CuMo15N16 (space group P3m1) by vdW-DF3-opt1 -> average DOS within approximately ±0.4 eV of the Fermi level 0.426 states/eV per atom
LaMgSn (space group P4/nmm), (100) facet, 18.4 Å film by HISS -> calculated electronic band gap 0.00 eV
Fr2Te3 (space group Cmc2_1) by HSE12 -> m_e* 0.38 m_0
FrLiPo (space group P4/nmm), neutral H interstitial, 24-atom cell, from the pure elements by r2SCAN+D4 -> E_f 1.94 eV
CMo2Si2Y (space group P4/mmm), neutral Y interstitial (Y_i), 48-atom cell, from the pure elements by r2SCAN+D3(BJ)-ATM -> E_f 4.60 eV
Al4CuRu3 (space group Pmmm), neutral missing Ru atom (V_Ru) (14-fold site), 32-atom cell by hybrid DFT (HSE06) -> average DOS within approximately ±0.4 eV of the Fermi level 0.232 states/eV per atom
HfRu3Zr2 (space group P-3m1), (10-10) facet, 7.9 Å film by DFT (PBEsol) -> surface energy γ 2.61 J m⁻²
Au2InSb (space group P4/mmm), (110) facet, 8.4 Å film by hybrid DFT (HSE06) (remark: doubtful) -> work function Φ 4.21 eV
C3N3Nb4Ta2 (space group P-3m1), neutral missing Nb atom (V_Nb) (site 1 of 2), 48-atom cell by DFT (r2SCAN) -> mean outward displacement of first-shell atoms from the defect site 0.034 Å, largest displacement of a host atom 0.149 Å
AgGa2Pt3 (space group P4/mmm), (110) facet, 8.1 Å film by PET-MAD-S 1.6 (machine-learned potential) -> surface energy γ 1.22 J m⁻²
Sn4Zn (space group Ccce), (110) facet, 11.3 Å film by hybrid DFT (HSE06) -> work function Φ 4.17 eV
BiNbZr2 (space group P4/mmm), (110) facet, 7.8 Å film by AM05 (remark: doubtful: it includes the strain energy of another functional's geometry) -> surface energy γ 1.42 J m⁻²
Br5ClCs2Ta (space group I4mm), I incorporated on the Cl sublattice (I_Cl), 1 in 4 by PET-OMAD-S (machine-learned potential) -> substitution energy E_sub 0.97 eV
Al4TaTi3 (space group C2/m), Zn incorporated on the Al sublattice (Zn_Al) (site 1 of 2), 1 in 16 by hybrid DFT (HSE06) -> average DOS within approximately ±0.4 eV of the Fermi level 0.513 states/eV per atom
MgPt7 (space group Fm-3m), Cu incorporated on the Pt sublattice (Cu_Pt) (next to 12 Pt), 1 in 28 by DFT (PBEsol) -> average DOS within approximately ±0.4 eV of the Fermi level 0.992 states/eV per atom
Al2Ga2La (space group I4/mmm), Sr incorporated on the La sublattice (Sr_La), 1 in 9 by r2SCAN+SOC -> average DOS within approximately ±0.4 eV of the Fermi level 0.411 states/eV per atom
FrO3Sb (space group P-1), neutral missing Fr atom (V_Fr), 30-atom cell by DFT (r2SCAN) (remark: doubtful: the cell isn't fully relaxed) -> total magnetic moment per cell 1 μB, highest spin magnetic moment among all atomic sites 0.555 μB
In2Se8Zn5 (space group I-4m2) by r2SCAN0 -> calculated electronic band gap 2.86 eV
ordered Hg0.375Zn0.625S0.5Se0.5 (space group Pm), neutral Hg-on-Zn antisite (Hg_Zn) (site 4 of 5), 32-atom cell, from the pure elements by DFT (PBEsol) -> E_f 1.13 eV
Al4IrPt3Y2 (space group P-4m2), Sn incorporated on the Al sublattice (Sn_Al) (site 1 of 3), 1 in 16 by DFT (r2SCAN) -> average DOS within approximately ±0.4 eV of the Fermi level 0.493 states/eV per atom
AlCuNiZr (space group P-6m2), Hf incorporated on the Zr sublattice (Hf_Zr) (8-fold site), 1 in 8 by r2SCAN+SOC -> substitution energy E_sub 0.05 eV
ordered In0.75Ga0.25P0.5As0.5 (space group Fmm2), neutral missing P atom (V_P), 32-atom cell, from the pure elements by BEEF-vdW (remark: doubtful: it includes the strain energy of another functional's geometry) -> E_f 2.03 eV
Mn2SiW (space group Fm-3m), (110) facet, 4.1 Å film by WC -> calculated electronic band gap 0.00 eV
trirutile-type nickel tantalate, Bi incorporated on the Ta sublattice (Bi_Ta), 1 in 8 by r2SCAN+rVV10 -> calculated width of the largest electronic gap close to E_F 1.420 eV, calculated energy gap between occupied and unoccupied states 1.420 eV